Calculated properties

formula, system, theory, remark, ²⁹Si isotropic hyperfine coupling constant [MHz], anisotropic ²⁹Si hyperfine constant b (A∥ = a + 2b) [MHz]
4H-SiC, "defect pair of substitutional scandium on the silicon site and an oxygen interstitial, 4H polytype, charge +1, spin 1, on the quasi-cubic site of Si, about C1 symmetry, nucleus: Si with 4 C at 1.85 to 1.88 Å, 3.76 Å from the atom with the most spin", r2SCAN on HSE06 geometries, the ground state is unsure; the isotropic part lacks core polarization, 10.2, -0.59